compound & symmetry & theory & result \\
\hline
C$_{16}$H$_{8}$Cl$_{2}$N$_{2}$O$_{2}$S$_{2}$ & P-1, no. 2 & r2SCAN+rVV10 & hole mass 16° off the a-axis 1.1 m_e; hole effective mass at 8° from [1−11] 5.1 m_e; hole effective mass at 25° from [111] 32 m_e \\
Br$_{4}$Na$_{2}$Ni & Cmmm, no. 65 & r2SCAN+U+rVV10 & c-axis hole effective mass 0.50 m_e \\
Cd$_{3}$Cl$_{2}$O$_{6}$Se$_{2}$ & C2/m, no. 12 & r²SCAN & hole effective mass along the b axis 1.2 m_e; hole mass 12° off the a-axis 1.6 m_e; hole effective mass at 12° from the c* axis 3.4 m_e \\
fluoro-tremolite Ca$_{2}$F$_{2}$Mg$_{5}$O$_{22}$Si$_{8}$ & - & r²SCAN & hole effective mass at 27° from the c* axis 1.7 m_e; hole effective mass at 2° from [10−1] 11 m_e \\
Ca$_{2}$(SO$_{4}$)$_{2}$·H$_{2}$O & P3$_{1}$, no. 144 & r²SCAN & c-axis hole effective mass 38 m_e \\
As$_{2}$FeO$_{8}$Y & I-4m2, no. 119 & r2SCAN+U & valence-band hole effective mass within the ab plane 2.9 m_e; c-axis hole effective mass 5.4 m_e \\
CaZnOSe & Pca21 & r²SCAN & c-axis hole effective mass 0.91 m_e; m*$_{h}$,a 2.2 m_e; hole effective mass along the b axis 31 m_e \\
FNbO$_{2}$ & Amm2, no. 38 & r²SCAN & hole effective mass along the b axis 0.90 m_e; m*$_{h}$,a 5.1 m_e \\